Calculated properties

At the SOGGA level, tetragonal BaAgGe [P4/nmm, no. 129] shows a density of states within about 0.2 eV of the Fermi level of 0.707 states/eV per atom.

According to DFT (LDA), monoclinic InAl₃N₂P₂ [Cm, no. 8] (keeping the InAl₃N₂As₂ lattice) has a density of states within about 0.2 eV of the Fermi level of 0.070 states/eV per atom.

According to WC, tetragonal Ti₃MoRh₂ [P4/mmm, no. 123] (keeping the Ti₃MoCu₂ lattice) has a density of states within about 0.2 eV of the Fermi level of 0.703 states/eV per atom.

According to optB88-vdW, tetragonal NbSiP [P4/nmm, no. 129] has a density of states within about 0.2 eV of the Fermi level of 0.251 states/eV per atom.

At the HISS level, orthorhombic MnPt₅ [Cmmm, no. 65] (biaxial ε_∥ = +1%, (010) plane) shows a density of states within about 0.2 eV of the Fermi level of 0.328 states/eV per atom, a spin polarisation near the Fermi level of -9.67 % and a largest spin moment on one atom of 4.419 μB.

According to mBEEF, monoclinic AgSn₂ [C2/m, no. 12] has a density of states within about 0.2 eV of the Fermi level of 0.383 states/eV per atom.

According to SCAN, Bi3Sb2Se [P-3m1] (on the lattice of Bi3Sb2Te) has a density of states within about 0.2 eV of the Fermi level of 0.624 states/eV per atom.

According to hybrid DFT (HSE06), InGa2AlN2As2 [Cm] has a density of states within about 0.2 eV of the Fermi level of 0.031 states/eV per atom.